- lithium tetrachlorogallate (LiGaCl4) (space group P2_1/c): r2SCAN Fröhlich polaron coupling constant for holes 9.07
- pseudowollastonite (calcium metasilicate) (space group C2/c): r2SCAN Fröhlich polaron coupling constant for holes 8.82
- Mg4Se3S (space group R3m): r2SCAN+rVV10 and r2SCAN Fröhlich polaron coupling constant for holes 2.13, polaron binding energy E_p (holes) 100 meV, hole polaron effective mass 3.3 m_e
- HoCuS2 (space group Pnma): r2SCAN Fröhlich polaron coupling constant for holes 1.41, polaron binding energy E_p (holes) 47 meV, hole polaron effective mass 1.2 m_e